compound & case & functional & remark & result \\
\hline
Ge cluster model Ge(GeH$_{3}$)(OH)F-GeH$_{3}$ undergoing Ge-Ge oxidation by HO$_{2}$⁻ in water & 3 additional explicit water molecules, 1 M etchant, stepwise oxidation & r²SCAN-D4/SMD//B3LYP-D4 & this method missed its lab check; the change with temperature is unreliable; ωB97M-V's barriers for Ge and SiGe are far above those from measured etch rates & log₁₀(k$_{TST}$/s⁻¹) per bond (80 °C, [etchant] = 1 M) 8.8 \\
amorphous In-Ga-Zn oxide (In:Ga:Zn = 4:1:1) & In atom (bonded to 6 O; 2.48 Å from the defect) at interstitial H (charge -1; as a hydroxyl; nearest metals Zn at 2.5 Å, In at 2.5 Å, In at 2.7 Å, In at 2.8 Å and In at 3.0 Å) & DFT (r2SCAN) & not checked against measurements; a learned potential made the glass; metals trap two of the electrons, and in HSE06 such forms are almost never as stable as charge +1; includes a lasting rearrangement of the glass; without the cell's charged background, about 0.2 eV higher per unit of positive charge; with the core hole its sign may differ & In 1s binding energy shift in the initial-state approximation, relative to the In mean in the pristine film -0.05 eV; ΔE$_{B}$(In 1s, initial state) with respect to the same site in the defect-free cell -0.02 eV \\
α-aluminium oxide & Ge–Hf complex ($\mathrm{Ge_{Al}}$–$\mathrm{Hf_{Al}}$), charge -1, spin 1/2, about C3 symmetry, nucleus: O with 3 Al at 1.81 to 1.91 Å and 1 Ge at 2.01 Å, 2.01 Å from the atom with the most spin, mean of 3 alike & hybrid DFT (HSE06) & - & p-projected spin magnetization within the atom's PAW sphere 0.043 electrons \\
In dangling-bond defect (two In–P back bonds, one In–O) in the interfacial region of Al$_{2}$O$_{3}$ on In-terminated InP(001) & 0.4 Å into the InP from interface 2, the lower cation-terminated (001) face of InP against Al2O3, total charge +1, reaction: In-H + H on an anion → bare In + H2 & HISS + transition-state theory with a kT/h prefactor & one path at one site in one model; not checked against measurements & base-10 logarithm of the zero-point-corrected forward rate in s⁻¹ at 125 °C 3.0; base-10 logarithm of the zero-point-corrected forward rate in s⁻¹ at 400 °C 7.3 \\
gaseous SiEt(OMe)2 & name: ethyldimethoxosilicon & G0W0@ωB97X-D3(BJ)//ωB97X-D3(BJ) & not checked against measurements & BE of occupied level 7 (levels counted from the highest, degeneracies grouped) 12.4 eV; BE of occupied level 8 (levels counted from the highest, degeneracies grouped) 12.7 eV; BE of occupied level 9 (levels counted from the highest, degeneracies grouped) 12.8 eV; BE of occupied level 10 (levels counted from the highest, degeneracies grouped) 13.2 eV; BE of occupied level 11 (levels counted from the highest, degeneracies grouped) 14.6 eV; BE of occupied level 12 (levels counted from the highest, degeneracies grouped) 15.0 eV \\
amorphous In-Ga oxide (In:Ga = 1:1) & O atom (bonded to 3 Ga; 3.10 Å from the defect) at interstitial H (charge +1; as a hydroxyl; nearest metals Ga at 2.3 Å, Ga at 2.5 Å, In at 2.7 Å, In at 2.8 Å and Ga at 3.3 Å) & DFT (r2SCAN) & not checked against measurements; a learned potential made the glass; includes a lasting rearrangement of the glass; without the cell's charged background, about 0.2 eV higher per unit of positive charge; with the core hole its sign may differ & O 1s binding energy shift in the initial-state approximation, relative to the O mean in the pristine film -0.09 eV; ΔE$_{B}$(O 1s, initial state) with respect to the same site in the defect-free cell 0.10 eV \\
clean Ru(10$\bar{1}$0) & ordered monolayer of the amine C12H27N (R-NH2 → RNH2*, R = dodecyl), packing density 3.49 molecules/nm², 2 per supercell & r²SCAN+rVV10 on rev-vdW-DF2 geometries & not checked against measurements & ΔE$_{rxn}$ per molecule (vs uncoated surface + gas, negative if favourable) -2.40 eV; substrate work function before coating 4.83 eV \\
monoclinic P21/c Hf$_{0.5}$Zr$_{0.5}$O$_{2}$ co-doped with La (12.5%) and W (6.25%) on the cation sublattice & σ = 0, single SQS configuration, Hf$_{13}$Zr$_{13}$La$_{4}$W$_{2}$O$_{64}$ & r²SCAN+rVV10 & not checked against measurements; the monoclinic phase is strongly distorted & ΔE vs. Pca2_1 -27.6 meV per formula unit \\